First-principles data

* gas-phase ligand exchange AlH(CH3CH(CH3)O)(CH3) + AlH3 → AlH2(CH3CH(CH3)O) + AlH2(CH3): ωB97X-D3(BJ) reacting Al-C bond length in reactant 1 1.94 angstrom, Mayer bond order of the reacting Al-C bond in the first reactant 1.09, Al Hirshfeld charge (first reactant) 0.58 e, reacting Al-H bond distance in reactant 2 1.59 angstrom, Mayer bond order in reactant 2 of the Al–H bond involved in the reaction 0.95, Hirshfeld atomic charge q(Al) in the second reactant 0.49 e
* transition state of the gas-phase ligand exchange Ti(CH3)2Cp2 + AlH3 → TiH(CH3)2Cp + AlH2Cp, singlet path, step 1 of 2: ωB97X-D3(BJ) d(Al–C) for the bond formed by the reaction 2.37 angstrom, MBO(Al–C) for the bond formed during the reaction 0.32
* reactant complex of the gas-phase ligand exchange AlH(CH3)2 + Al(N(CH3)2)3 → AlH(N(CH3)2)(CH3) + Al(N(CH3)2)2(CH3), singlet: ωB97X-D3(BJ) d(Al–C) for the bond formed by the reaction 3.86 angstrom, MBO(Al–C) for the bond formed during the reaction 0.00
* gas-phase protolysis Al(CH3CH(CH3)O)(CH3)2 + CH3SH → Al(CH3CH(CH3)O)(CH3S)(CH3) + CH4: ωB97X-D3(BJ) reacting Al-C bond length in reactant 1 1.95 angstrom, Mayer bond order of the reacting Al-C bond in the first reactant 1.08, Al Hirshfeld charge (first reactant) 0.61 e, reacting H-S bond distance in reactant 2 1.34 angstrom, Mayer bond order in reactant 2 of the H–S bond involved in the reaction 0.98